When ordered NbW₀.₅Mo₀.₅ [Fm3̄m] is calculated with OFR2, the N(E) within ~0.2 eV of EF is 0.589 states/eV per atom and the avg. Fermi velocity vF is 8.021 10⁵ m/s. When SnSe2O6 [P21/c] (+2.4% biaxial strain in the (100) plane) is calculated with DFT (LDA), the ΔE vs. the undeformed cell is 2.483 meV per atom and the avg. in-plane stress (+ = tension) is 1.162 GPa. When ZnHfBi [P4/nmm] is calculated with PET-OMat-S (machine-learned potential), the volume per atom is 22.7 Å³/atom. We ran DFT-PBEsol on ordered Mg₀.₅Hg₀.₅SnAs₂ [I4̄] and found that its bulk elastic modulus is 53 GPa. When ordered WNbGe₁.₅Si₂.₅ [P4mm] is calculated with r2SCAN+rVV10, the volume per atom is 14.5 Å³/atom. When CsCo₂P₂ [I4/mmm] (+1.6% strain along the [001] axis, no transverse cell relaxation) is calculated with DFT (r2SCAN), the average distance from each atom to its closest neighbor is 2.472 Å, the shortest P–neighbor distance in the first coordination shell is 2.185 Å and the largest P–ligand distance in the first coordination shell is 2.185 Å. When Sr₂LaNbO₆ [I4/m] is calculated with r2SCAN+D3(BJ), the theoretical bandgap is 3.60 eV. We ran SCAN on NbPtAl₂ [P4/mmm] (under uniaxial strain of +1.5% in the [001] direction) (remark: doubtful: it relaxed to a cell whose proportions differ from the given one's by over 8%) and found that its volume per atom is 15.3 Å³/atom.